DFT results

| compound | space group | system | functional | remark | top optical phonon [cm⁻¹] |
|---|---|---|---|---|---|
| La-Au-Ga compound LaAuGa6 | P4/mmm, no. 123 | +2% (100) biaxial strain | HSE | without LO-TO splitting | 247 |
| Ti2HgCl4 (titanium mercury chloride) | C2/m, no. 12 | at a pressure of 2 GPa | PET-OMAD-S+D3(BJ) (machine-learned potential) | without LO-TO splitting | 398 |
| Ga4NAs2Sb | I-42m, no. 121 | - | r²SCAN | without LO-TO splitting | 523 |
| Ba2CuO2F | R-3m | - | r²SCAN | without LO-TO splitting | 646 |
| BaPb2V6O18 (barium lead vanadium oxide) | C2, no. 5 | +1.5% shear deformation between [001] and [010] | PET-OMAD-S+D3(BJ) (machine-learned potential) | without LO-TO splitting | 962 |
| MoZrSnSe6 (molybdenum zirconium tin selenide) | R3, no. 146 | - | rVV10 | without LO-TO splitting | 230 |
| Hf3TaO | Pm-3m | +4.5% uniaxial strain along [110] | HSE | without LO-TO splitting | 519 |
| La-Co-Ga compound LaCo2Ga2 | I4/mmm, no. 139 | - | GGA-PBEsol | without LO-TO splitting | 286 |
| Ti-Co-Ga compound TiCo2Ga | Fm-3m, no. 225 | +1.5% (001) biaxial strain | GGA-PBEsol | without LO-TO splitting | 278 |
| Nb2PdSi2 (niobium palladium silicide) | Immm, no. 71 | -0.75% axial strain in the [100] direction | PET-OMat-S (machine-learned potential) | without LO-TO splitting | 477 |
| Cu-Sn compound Cu4Sn | I4/m, no. 87 | +1.6% (001) biaxial strain | HSE | without LO-TO splitting | 190 |
| Tl2BaSn2Te4 (thallium barium tin telluride) | C2/m, no. 12 | -3% axial strain in the [010] direction | GGA-PBEsol | without LO-TO splitting | 148 |
| Ba2CuNiO4 (barium copper nickel oxide) | C2/m, no. 12 | -1% (001) biaxial strain | r²SCAN | without LO-TO splitting | 579 |
| MoW3S4Te4 | P3m1, no. 156 | -2% (0001) biaxial strain | rVV10 | without LO-TO splitting | 401 |
| CdHg3Te4 (cadmium mercury telluride) | I-42m, no. 121 | at a pressure of 3 GPa | r²SCAN | without LO-TO splitting | 165 |
| Sc3Al2N5 (scandium aluminum nitride) | R-3m, no. 166 | - | GGA-PBEsol | without LO-TO splitting | 733 |
| TaAg2Cu3 | P4mm | at 8 GPa | GGA-PBEsol | without LO-TO splitting | 252 |
| Nb-Au compound NbAu2 | P6/mmm, no. 191 | at a pressure of 4 GPa | PET-OMAD-S (machine-learned potential) | without LO-TO splitting | 185 |
| HfTa2O4 (hafnium tantalum oxide) | I4_1/amd, no. 141 | - | GGA-PBEsol | without LO-TO splitting | 647 |
| Ba-Pt-Cd compound BaPt4Cd | F-43m, no. 216 | +2% (001) biaxial strain, out-of-plane dimension fixed | GGA-PBEsol | without LO-TO splitting | 185 |
| HfSiC2 | P6_3mc, no. 186 | at a pressure of 2.5 GPa | GGA-PBEsol | without LO-TO splitting | 852 |
| FePSe | Pmn21 | - | MACE-MPA-0 (machine-learned potential) | doubtful: it relaxed to a cell whose proportions differ from the given one's by over 8%; without LO-TO splitting | 338 |
| AgGaSe2O8 | C2/m | -3% biaxial strain in the (001) plane, other dimensions held | r2SCAN+D3(BJ)-ATM | without LO-TO splitting | 978 |
| CsKNaAs (cesium potassium sodium arsenide) | P-3m1, no. 164 | with the lattice vectors of CsKNaP | r²SCAN | without LO-TO splitting | 177 |